Simulation summary

AM05 run on intermetallic Sr₂Pt₂In (C2/c, no. 15), (100)-oriented surface, 14.9 Å film finished: E_vac − E_F = 1.88 eV
DFT-r2SCAN run on SrIn5 (P6/mmm), (11-20) surface, 10.3 Å film finished: E_vac − E_F = 3.59 eV
DFT-PBEsol run on cesium cobalt fluoride CsCoF₃ (P6₃/mmc, no. 194), (11-20)-oriented surface, 6.2 Å film finished: E_vac − E_F = 3.82 eV
DFT-HSE06 run on ZrPd5Ag2 (I4/mmm), (100) surface, 4.0 Å film finished: E_vac − E_F = 4.53 eV
DFT-HSE06 run on intermetallic Zr₂Ta₂Rh (I4/mmm, no. 139), (101)-oriented surface, 6.5 Å film finished: E_vac − E_F = 2.96 eV
DFT-PBEsol run on CCr₂Si₂Y₂ (C2/m, no. 12), (100)-oriented surface, 12.8 Å film finished: E_vac − E_F = 3.69 eV
DFT-PBEsol run on intermetallic Rh₈Cu (I4/mmm, no. 139), (110)-oriented surface, 11.3 Å film finished: E_vac − E_F = 5.23 eV
DFT-HSE06 run on Au2SbTe (R-3m), (11-20) surface, 8.1 Å film finished: E_vac − E_F = 4.82 eV
DFT-HSE06 run on Y5Pd4Ga (P4/mmm), (110) surface, 9.8 Å film finished: E_vac − E_F = 3.24 eV
DFT-r2SCAN run on Y2SnC (P63/mmc), (11-20) surface, 7.2 Å film finished: E_vac − E_F = 2.14 eV
DFT-r2SCAN run on intermetallic RuRh₂Pd (R-3m, no. 166), (11-20)-oriented surface, 9.4 Å film finished: E_vac − E_F = 4.62 eV
TASK run on intermetallic BaSrMgPd (R3m, no. 160), (11-20)-oriented surface, 4.6 Å film finished: E_vac − E_F = 2.11 eV
HISS run on intermetallic Y₂NiZn (P4/mmm, no. 123), (110)-oriented surface, 7.2 Å film finished: E_vac − E_F = 3.35 eV
DFT (LDA) run on BiPSc₂ (R3m, no. 160), (11-20)-oriented surface, 7.4 Å film finished: E_vac − E_F = 4.17 eV
optB88-vdW run on Sr2P (Fd-3m), (001) surface, 12.5 Å film finished: E_vac − E_F = 1.46 eV
r²SCAN+SOC run on intermetallic Au₃Cu₂ (C2/m, no. 12), (001)-oriented surface, 8.9 Å film (remark: doubtful: the k-mesh, or the interpolation on it, may be too coarse) finished: E_vac − E_F = 4.90 eV
r²SCAN+rVV10 run on lanthanum nickel copper germanide La₂NiCuGe₂ (P-6m2, no. 187), (11-20)-oriented surface, 8.3 Å film finished: E_vac − E_F = 3.76 eV
TM run on SbSe (C2/m, no. 12), two-dimensional (2D) nanosheet, 2 layers (remark: doubtful) finished: E_vac − E_F = 4.68 eV
DFT-HSE06 run on zirconium tin sulfide ZrSnS₄, bismuth substitutional on tin (BiSn) in a sheet, 1 in 6 (remark: doubtful: the cell isn't fully relaxed) finished: E_vac − E_F = 7.11 eV
DFT-HSE06 run on ordered Hf₀.₇₅Ti₀.₂₅P (P3m1, no. 156), (11-20)-oriented surface, 9.0 Å film finished: E_vac − E_F = 3.96 eV
PBEsol+SOC run on intermetallic Fe₅PtPdNi₃ (P4mm, no. 99), (110)-oriented surface, 3.7 Å film finished: E_vac − E_F = 4.82 eV
DFT-PBEsol run on platinum boride Pt₂B, (10-11)-cut slab, about 10 Å thick, with Au for the outermost Pt finished: E_vac − E_F = 5.23 eV
HSE03 run on kotulskite (PdTe), (10-10)-oriented surface, 14.4 Å film finished: E_vac − E_F = 4.96 eV
r²SCAN+SOC run on intermetallic YPt₂Cu₂ (I4/mmm, no. 139), (100)-oriented surface, 3.7 Å film finished: E_vac − E_F = 4.14 eV
DFT-HSE06 run on MnP-type AsFe, (001)-oriented surface, 11.8 Å film (remark: not the ground state; doubtful) finished: E_vac − E_F = 5.00 eV
DFT-HSE06 run on intermetallic LaPdAgSn₂ (P4/nmm, no. 129), (100)-oriented surface, 9.1 Å film finished: E_vac − E_F = 4.10 eV
DFT-HSE06 run on intermetallic BaLa₂Zn₃ (P4/mmm, no. 123), (110)-oriented surface, 10.7 Å film finished: E_vac − E_F = 2.78 eV
DFT (LDA) run on intermetallic RhPt₂, (001)-cut slab, about 12 Å thick, with Ir for the outermost Pt finished: E_vac − E_F = 5.77 eV
HSE03 run on vanadium nickel telluride VNi₂Te₃ (P2₁/m, no. 11), two-dimensional (2D) nanosheet, 2 layers finished: E_vac − E_F = 4.81 eV
rev-vdW-DF2 run on C₂GaNb₄P (P-6m2, no. 187), (11-20)-oriented surface, 8.0 Å film finished: E_vac − E_F = 4.08 eV
DFT-r2SCAN run on intermetallic La₃ZnIn₂ (P4/mmm, no. 123), (110)-oriented surface, 8.0 Å film finished: E_vac − E_F = 3.20 eV
DFT-HSE06 run on intermetallic Mg₄In₃Ga₂ (C2/m, no. 12), (100)-oriented surface, 9.2 Å film finished: E_vac − E_F = 4.00 eV